According to DFT (r2SCAN), an O atom (bonded to 2 In and 1 Ga; 2.72 Å from the defect) at an O vacancy holding one H (charge +1; as H on metal; the missing O was bonded to 1 In and 3 Zn; nearest metals Zn at 1.9 Å, Zn at 2.3 Å, In at 2.6 Å, Zn at 2.9 Å and Ga at 3.2 Å) in amorphous InGaZnO4 (cooled at 270 K/ps) (remark: such values missed their lab check; a learned potential made the glass; includes a lasting rearrangement of the glass) has an electric quadrupole coupling constant C_Q of the O-17 nucleus of 5.39 MHz and an electric field gradient asymmetry parameter of 0.18.